First-principles data

compound & space group & functional & cross-section at the first peak of the N K edge with a whole hole [Mb] & first peak of the N K edge with a whole hole [eV] & first inflection of the N K edge with a whole hole [eV] & tallest peak of the N K edge with a whole hole [eV] \\
\hline
Cl$_2$NTi$_2$ MXene & - & r²SCAN, with a whole hole & 1.987 & 398.92 & 398.4 & 400.9 \\
Cl$_3$N$_2$Nd$_4$ & P-3m1, #164 & r²SCAN, with a whole hole & 2.137 & 398.31 & 397.7 & 398.3 \\
ClLa$_5$N$_4$ & C2/m, #12 & r²SCAN, with a whole hole & 2.138 & 399.3 & 395.9 & 399.3 \\
Cl$_5$NY$_4$ & C2/m, #12 & r²SCAN, with a whole hole & 2.243 & 398.4 & 397.9 & 398.4 \\